DFT results

According to PET-OMat-S (machine-learned potential), ZrTiAg (I4mm) has a bulk elastic modulus of 99 GPa.
At the PET-OMAD-S (machine-learned potential) level, La3In2Ga (P-3m1) shows a formation energy from the elements of -0.54 eV per atom.
At the DFT (r2SCAN) level, a N<sub>i</sub><sup>0</sup> center in Al<sub>3</sub>NiPtRh (P4mm) (calculated in a cell of 24 atoms) shows a D(E) averaged from about 0.4 eV below to about 0.4 eV above E<sub>F</sub> of 0.331 states/eV per atom.
According to r2SCAN+SOC, Ru<sub>2</sub>CaC<sub>2</sub> (I4/mmm) has a D(E) averaged from about 0.2 eV below to about 0.2 eV above E<sub>F</sub> of 0.359 states/eV per atom.
At the HSEsol level, Ni<sub>2</sub>CoSe<sub>4</sub> (C2/m) shows a computed E<sub>gap</sub> of 0.00 eV.
According to DFT-PBEsol, a N<sub>C</sub> center (site 6 of 7) in Nb<sub>2</sub>Ta<sub>3</sub>Hf<sub>2</sub>C<sub>7</sub> (I4mm) (2.86% N doping) has a D(E) averaged from about 0.4 eV below to about 0.4 eV above E<sub>F</sub> of 0.303 states/eV per atom.
According to hybrid DFT (HSE06), the (11-20) surface plane of In<sub>2</sub>Ag<sub>2</sub>MgSr (P-3m1) (9.4 Å thin film) (remark: doubtful: it includes the strain energy of another functional's geometry) has a surface energy of 0.73 J/m2.
At the DFT (r2SCAN) level, AlRh<sub>8</sub>Mg<sub>4</sub>Si<sub>3</sub> (Pm-3m) shows a volume of 13.3 Å3/atom.
At the DFT (LDA) level, Sn<sub>2</sub>GeSi<sub>3</sub>N<sub>8</sub> (Cc) shows a volume of 12.3 Å3/atom.
At the PET-OMat-S (machine-learned potential) level, Co<sub>6</sub>CrMn<sub>2</sub>Ge<sub>3</sub> (C2/m) shows a bulk elastic modulus of 179 GPa.
At the hybrid DFT (HSE06) level, a (11-20)-oriented film of GaCuMn (thickness ~8 Å, Ni replacing the outermost Cu atoms) shows a D(E) averaged from about 0.2 eV below to about 0.2 eV above E<sub>F</sub> of 0.273 states/eV per atom, an electron spin polarization in an energy window around E<sub>F</sub> of -19.11 % and a max. atomic spin moment m<sub>s</sub> of 4.219 μ_B.
According to MACE-MPA-0 (machine-learned potential), the (010) surface plane of CsHSe (P2<sub>1</sub>/m) (11.1 Å thin film) has a surface energy of 0.17 J/m2.
At the r2SCAN+SOC level, the (110) surface plane of Rh<sub>5</sub>Hf<sub>4</sub>Sc (P4/mmm) (4.6 Å thin film) shows a D(E) averaged from about 0.2 eV below to about 0.2 eV above E<sub>F</sub> of 0.659 states/eV per atom.
According to DFT (LDA), SnSi<sub>3</sub> (P3m1) has a D(E) averaged from about 0.4 eV below to about 0.4 eV above E<sub>F</sub> of 0.086 states/eV per atom.
According to DFT-PBEsol, the (11-20) surface of wurtzite GaP (P63mc) (3.8 Å film) has an IP of 5.80 eV. When GaP (F-43m) is measured, the ionisation energy is 6.01 eV.
According to AM05, Pd<sub>2</sub>ZrSb (P6<sub>3</sub>/mmc) has a D(E) averaged from about 0.4 eV below to about 0.4 eV above E<sub>F</sub> of 0.557 states/eV per atom.